Calculated properties

GGA-PBEsol gives the band of the antisymmetric Si-O stretch of O bonded to two Si (one mode per cell) at the reacting site after the step O-H* + SiH3(NiPr2) → O-SiH3* + HNiPr2 on a-SiO<sub>2</sub> surface at a coverage of 4.1 OH/nm² (A<sub>cell</sub> = 1.5 nm²) (remark: not checked against measurements; one small patch, and a learned potential made the glass; the product may have lower forms; rough, from few k-points) an IR intensity per cell summed over both in-plane directions of 370 km/mol. rev-vdW-DF2 predicts that the band of the umbrella of CH3 bonded to Ir (one mode per cell) at the reacting site after the step SiMe3* → SiMe2* + Me* (earlier: SiMe3(NMe2) dissociates at its bond to NMe2) on uncovered (111) face of iridium (A<sub>cell</sub> = 1.0 nm²) (remark: not checked against measurements; the product may have lower forms) has an integrated IR absorption intensity per cell, polarised along the surface normal of 0.1 km/mol. GGA-PBEsol gives the band of the O-H stretch of OH bonded to Hf (one mode per cell) at the reacting site before the step O-H* + ZrCl4 → O-ZrCl3* + HCl on hydroxyl-terminated monoclinic HfO<sub>2</sub>(-111) with 2.3 terminal and 2.3 bridged OH per nm² (A<sub>cell</sub> = 1.3 nm²) (remark: not checked against measurements) an integrated IR absorption intensity per cell, polarised along the surface normal of 10 km/mol. GGA-PBEsol predicts that the band of the O-H stretch of hydrogen-bonded OH bonded to two Al (mixed with the O-H stretch of weakly hydrogen-bonded OH bonded to two Al; one mode per cell) at the reacting site after the step O-H* + SiH2Cl2 → O-SiH2Cl* + HCl on OH-terminated α-Al<sub>2</sub>O<sub>3</sub>(0001) with 15.3 bridging OH nm⁻² (A<sub>cell</sub> = 1.4 nm²) (remark: not checked against measurements; the product may have lower forms; rough, from few k-points) has an IR intensity per cell summed over both in-plane directions of 160 km/mol. GGA-PBEsol predicts that the band of the umbrella of CH3 bonded to C (mixed with the wag of CH2 bonded to C and N; 3 modes per cell) at the reacting site after the step N-H* + Hf(NEtMe)4 → N-Hf(NEtMe)3* + HNEtMe on Si(100)-2×1 saturated with one NH<sub>2</sub> and one H per dimer (NH<sub>2</sub> groups aligned on one side of the row) (A<sub>cell</sub> = 1.2 nm²) (remark: not checked against measurements; the product may have lower forms; rough, from few k-points) has an IR intensity per cell summed over both in-plane directions of 90 km/mol. rev-vdW-DF2 gives the band of the symmetric C-H stretch of CH3 bonded to N (2 modes per cell) at the reacting site after the step N-Hf(NH2)(NMe2)2* + NH3 → N-Hf(NH2)2(NMe2)* + HNMe2 (earlier: Hf(NMe2)4 binds at N-H and loses NMe2 as HNMe2, then NH3 replaces the grafted group's NMe2 with NH2, releasing HNMe2) on (0001)-oriented β-Si<sub>3</sub>N<sub>4</sub> with 6.0 NH<sub>2</sub> and 6.0 NH surface species per nm² (A<sub>cell</sub> = 1.5 nm²) (remark: not checked against measurements; the product may have lower forms) an integrated IR absorption intensity per cell, polarised along the surface normal of 15 km/mol. GGA-PBEsol gives the band of the twist of CH2 bonded to C and S (mixed with the rock of CH3 bonded to C; one mode per cell) at the reacting site after the step EtSH → SEt* + H* (EtSH dissociates at a bond to H) on bare Ru(0001) (1.0 nm² cell) (remark: not checked against measurements; the product may have lower forms) an integrated IR absorption intensity per cell, polarised along the surface normal of 0.1 km/mol. GGA-PBEsol gives the band of the W-C stretch of C bonded to O and W (mixed with the skeletal bend at C bonded to O and W; 2 modes per cell) at the reacting site after the step W(CO)6 → W(CO)5* + CO* on uncovered (110) face of molybdenum (A<sub>cell</sub> = 1.1 nm²) (remark: not checked against measurements; the product may have lower forms) an integrated IR absorption intensity per cell, polarised along the surface normal of 4.8 km/mol.